{"compound": "14H-SiC", "space_group": "P3m1", "system": "-0.8% biaxial strain in the (0001) plane", "method": "PBE0@PBE", "computed minimum direct band gap [eV]": 4.594, "lab value": "unstrained SiC (cubic, F-43m): smallest direct gap 6.0 eV (300 K)"}
{"compound": "CdZn3Te4", "space_group": "P3m1", "system": "+1.5% uniaxial strain along [0001]", "method": "r2SCAN meta-GGA", "computed minimum direct band gap [eV]": 1.239}
{"compound": "wurtzite GaN", "space_group": "P63mc", "system": "at 3 GPa", "method": "DFT (PBEsol)", "computed minimum direct band gap [eV]": 1.831, "lab value": "GaN (P63mc) at ambient pressure: band gap 3.39 eV (bulk)"}
{"compound": "trigonal K₃NaTe₂O₆", "space_group": "P3̄, No. 147", "system": "(0001) biaxial strain, ε = -3.6%", "method": "optB86b-vdW", "computed minimum direct band gap [eV]": 3.795}
{"compound": "orthorhombic CdZnSnO₄", "space_group": "Imma, No. 74", "system": "-4.5% axial strain along [100] at fixed cross-section", "method": "HSE06@PBE", "computed minimum direct band gap [eV]": 2.219}
{"compound": "rhombohedral Mg₄Zn₃O₇", "space_group": "R3m, No. 160", "system": "(0001) in-plane biaxial strain of +1%, no out-of-plane cell relaxation", "method": "DFT (PBE)", "computed minimum direct band gap [eV]": 2.255}
{"compound": "Na2SrSnO4", "space_group": "P-6m2", "system": "+0.8% uniaxial strain along [0001]", "method": "GW (G0W0@PBE)", "computed minimum direct band gap [eV]": 2.668}
{"compound": "CoPS4", "system": "sheet", "method": "HSE03", "computed minimum direct band gap [eV]": 2.195}
{"compound": "tetragonal HfZrO₄", "space_group": "P4̄m2, No. 115", "method": "PBE0@PBE", "computed minimum direct band gap [eV]": 7.057}
{"compound": "orthorhombic AlB₂P₃", "space_group": "Cmcm, No. 63", "method": "HSE06@PBE", "computed minimum direct band gap [eV]": 1.325}
{"compound": "monoclinic GaB₃N₃As", "space_group": "Cm, No. 8", "system": "4 GPa", "method": "GW (G0W0@PBE)", "remark": "doubtful: the step to a band edge, which was taken from another method's bands, may not hold here", "computed minimum direct band gap [eV]": 1.243}
{"compound": "ZrPtS4", "system": "sheet, +2% uniaxial strain in its plane, at right angles to a shortest lattice vector, other dimensions held", "method": "HSE06@PBE", "computed minimum direct band gap [eV]": 2.035}
{"compound": "monoclinic Hf₃Si₃N₈", "space_group": "C2, No. 5", "system": "10 GPa", "method": "HSE06@PBE", "computed minimum direct band gap [eV]": 2.983}
{"compound": "tetragonal Pb₂ZrSnO₆", "space_group": "P4mm, No. 99", "system": "(110) biaxial strain, ε = +1%", "method": "DFT (PBE)", "computed minimum direct band gap [eV]": 2.655}
{"compound": "anatase TiO2", "space_group": "I41/amd", "system": "+2.4% biaxial strain in the (001) plane", "method": "GW (G0W0@PBEsol)", "computed minimum direct band gap [eV]": 3.804, "lab value": "unstrained TiO2 (anatase, I41/amd): smallest direct gap 3.5 eV"}
{"compound": "rhombohedral Ga₂AlB₃N₆", "space_group": "R3, No. 146", "system": "3 GPa", "method": "r²SCANh", "computed minimum direct band gap [eV]": 2.831}
{"compound": "rhombohedral YAlO₃", "space_group": "R3̄c, No. 167", "method": "GW (G0W0@PBE)", "computed minimum direct band gap [eV]": 7.085}
{"compound": "α-BeCl₂", "space_group": "Ibam, No. 72", "system": "+3% axial strain in the [001] direction", "method": "PBE0@PBE", "computed minimum direct band gap [eV]": 8.786}
{"compound": "rhombohedral MgZnGe₂O₆", "space_group": "R3, No. 146", "method": "HSE06@PBE", "computed minimum direct band gap [eV]": 4.983}
{"compound": "monoclinic Ge₇Se₆Te", "space_group": "C2/m, No. 12", "system": "4.5 GPa", "method": "LAK", "computed minimum direct band gap [eV]": 0.201}
{"compound": "tetragonal Pb₂HfTiO₆", "space_group": "P4mm, No. 99", "method": "PBE0", "computed minimum direct band gap [eV]": 4.716}
{"compound": "Sb2Ge2S5", "system": "sheet", "method": "HSEsol", "computed minimum direct band gap [eV]": 1.012}
{"compound": "tetragonal NaGaSe₂", "space_group": "I4/mcm, No. 140", "system": "in the unit cell of NaGaTe₂", "method": "r2SCAN meta-GGA", "computed minimum direct band gap [eV]": 1.923}
{"compound": "hexagonal InGaS₂", "space_group": "P6̄m2, No. 187", "system": "-2.4% axial strain in the [0001] direction", "method": "HSE06@PBE", "computed minimum direct band gap [eV]": 1.600}
{"compound": "Sr6CN2Se", "space_group": "P4/mmm", "method": "r2SCAN meta-GGA", "computed minimum direct band gap [eV]": 0.342}
{"compound": "orthorhombic Pb₂ScSbO₆", "space_group": "Amm2, No. 38", "method": "HSEsol", "computed minimum direct band gap [eV]": 2.284}
{"compound": "trigonal GaAlPAs", "space_group": "P3m1, No. 156", "system": "(0001) biaxial strain, ε = -0.5%", "method": "GW (G0W0@PBE)", "computed minimum direct band gap [eV]": 2.036}
{"compound": "monoclinic WMoO₆", "space_group": "P2₁, No. 4", "method": "HSE06 hybrid DFT", "computed minimum direct band gap [eV]": 2.352}
{"compound": "orthorhombic PAsO₄", "space_group": "Pnma, No. 62", "method": "HSE06@PBE", "computed minimum direct band gap [eV]": 6.513}
{"compound": "orthorhombic SnGeSi₂O₈", "space_group": "Immm, No. 71", "system": "6 GPa", "method": "HSE06@PBE", "computed minimum direct band gap [eV]": 4.728}
{"compound": "tetragonal HfZr₂O₆", "space_group": "I4/mmm, No. 139", "method": "revPBE", "computed minimum direct band gap [eV]": 3.644}
{"compound": "WMoTe4", "space_group": "P-6m2", "method": "HSE06@PBE", "computed minimum direct band gap [eV]": 1.444}